When interstitial H near the HfSiO<sub>4</sub>/Si(001) interface (lower Si(001)/a-HfSiO<sub>4</sub> interface 2, 7.6 Å into the HfSiO<sub>4</sub>, coordinated to 1 O at q = +1, to 1 Si at q = -1) is calculated with r²SCAN (remark: one site in one model; the same calculation in HSE06 missed its lab check), the transition level above valence band of Si (+1/-1) is 0.12 eV.